Calculated properties

Sr3SnHf2O9 (P4/mmm, No. 123), at 1.5 GPa by r²SCAN (remark: doubtful: two programs disagree under PBEsol) -> hole effective mass (harmonic mean over directions) 1.320 m₀
LiGeBiTe3 (P3m1, No. 156) by r²SCAN -> hole effective mass (harmonic mean over directions) 0.337 m₀, Hill-averaged shear modulus GH 12.96 GPa, VRH Young's modulus 34.21 GPa, elastic stiffness coefficient c11 68.95 GPa, elastic stiffness coefficient c12 21.10 GPa
ZrTiGe2O8 (I-4, No. 82), +2.4% biaxial strain in the (001) plane, other dimensions held by GGA-PBEsol -> hole effective mass (harmonic mean over directions) 0.975 m₀, strain energy 20.19 meV atom⁻¹, mean in-plane normal stress in the tension-positive convention 12.91 GPa
C4H12CdI2N4S4 (Fdd2) by r2SCAN+D3(BJ) (remark: doubtful) -> hole effective mass (harmonic mean over directions) 4.031 m₀
Ag2MgSnSe2Te2 (C2, No. 5) by mBJ -> hole effective mass (harmonic mean over directions) 0.410 m₀
Ti3Pt3Ge2Si (Imm2, No. 44), +1.6% biaxial strain in the (001) plane by GGA-PBEsol -> hole effective mass (harmonic mean over directions) 0.701 m₀, strain energy 5.219 meV atom⁻¹, mean in-plane normal stress in the tension-positive convention 3.143 GPa
Sr4GeTeSe4 (I4/m, No. 87) by N12 (remark: doubtful) -> hole effective mass (harmonic mean over directions) 0.217 m₀
C5H4Br2OS2 (C2/c, No. 15), at 3 GPa by GLLB-SC -> hole effective mass (harmonic mean over directions) 0.856 m₀
Ba4Ta2O9 (P63/m, No. 176) by LDA (remark: doubtful) -> hole effective mass (harmonic mean over directions) 7.321 m₀
ordered Sn0.2Ge0.8Te (Cm, No. 8), +2% uniaxial strain along [100], other dimensions held by mBJ -> hole effective mass (harmonic mean over directions) 0.076 m₀
LiAg2TaSe4 (I-4, No. 82), -3% uniaxial strain along [100] by SG4 (remark: doubtful) -> hole effective mass (harmonic mean over directions) 1.299 m₀
K4Cu2AsSb (Amm2, No. 38), -3% uniaxial strain along [100] by revTPSS -> hole effective mass (harmonic mean over directions) 1.566 m₀
Mg2BeS2Te (Cmc21) by r²SCAN (remark: doubtful) -> hole effective mass (harmonic mean over directions) 0.682 m₀
C16H10CdN4O2 (P-1, No. 2) by N12 -> hole effective mass (harmonic mean over directions) 2.773 m₀
YBiCu2Te4 (P2/m, No. 10) by GGA-PBEsol (remark: doubtful) -> hole effective mass (harmonic mean over directions) 0.480 m₀
BaScTe2F (P4/mmm) by TASK -> hole effective mass (harmonic mean over directions) 0.374 m₀
AuAl3In2Se8 (P-4) by r²SCAN -> hole effective mass (harmonic mean over directions) 0.983 m₀, median optical excitation energy 5.378 eV
Pb3Zn2S5 (I4/mmm, No. 139) by r²SCAN -> hole effective mass (harmonic mean over directions) 0.409 m₀
CaOF (C2/m, No. 12), +3.6% biaxial strain in the (001) plane by r2SCAN+rVV10 (remark: doubtful) -> hole effective mass (harmonic mean over directions) 7.563 m₀
CdBH5 (C2/c, No. 15) by LDA -> hole effective mass (harmonic mean over directions) 1.005 m₀
KVCl6 (F-43m, No. 216), +1% uniaxial strain along [111] by r²SCAN (remark: doubtful) -> hole effective mass (harmonic mean over directions) 1.626 m₀
AgAlGeS4 (I-4), +2% uniaxial strain along [001], other dimensions held by vdW-DF-C09 -> hole effective mass (harmonic mean over directions) 1.268 m₀
Al2SeSCl2 (Pm, No. 6) by PBEsol+D3(BJ) -> hole effective mass (harmonic mean over directions) 0.738 m₀, Hill-averaged shear modulus GH 15.76 GPa, VRH Young's modulus 40.14 GPa, median optical excitation energy 7.050 eV, ν (Hill average) 0.274
YGaN2 (P-3m1) by LDA (remark: doubtful: the gap is so narrow that the bands may be inverted) -> hole effective mass (harmonic mean over directions) 0.407 m₀